diamond (carbon), lithium at a substitutional site, charge -2, spin 1/2, about C3v symmetry, nucleus: C with 3 C at 1.47 to 1.50 Å and 1 Li at 1.70 Å, 2.8 Å from the atom with the most spin, mean of 3 alike / r2SCAN on HSE06 geometries (remark: in a test radical the isotropic part was over 25% off the all-electron value) / ¹³C Fermi contact term a: 21.6 MHz / dipolar ¹³C hyperfine coupling constant T (A∥ = a_iso + 2T): 10.3 MHz
Si2CN4 in Aea2, interstitial Al / r2SCAN with HSE06 band edges (remark: a lower state may be missing; a charge may not be stable; an unsure finite-size correction; the carriers may be the host's own; the host's gap may be too narrow) / (-4/-3) defect level below the bottom of the conduction band: 0.09 eV
the reaction SiH3CH3* → SiH2CH3* + H* on Si-terminated tetragonal MoSi2(112) precovered with 4.0 PF3 per nm², 1.24 nm² cell / optB88-vdW//rev-vdW-DF2 (remark: the same calculation in rev-vdW-DF2 missed its lab check on clean surfaces' barriers; the surface itself rearranges; the layer rearranges into a lower form than its reference; the layer has a lower arrangement that the search missed; counts from the reactant's rearranged layer; the top may be too high, as its layer is in a higher form than the reactant's; the search may have missed a lower arrangement of the layer; only an estimate, as no saddle converged) / activation barrier relative to the adsorbed reactant: 1.08 eV
4H-SiC in P63mc, C on Si's site next to vanadium (V, which isn't a vacancy) on Si's site, 4H polytype, charge -1, spin 1, on the quasi-cubic site of Si and the quasi-cubic site of Si, about C1 symmetry, nucleus: Si with 4 C at 1.83 to 1.90 Å, 3.13 Å from the atom with the most spin / PBEsol on HSE06 geometries / net unpaired spin inside the atomic Voronoi polyhedron: 0.014 electrons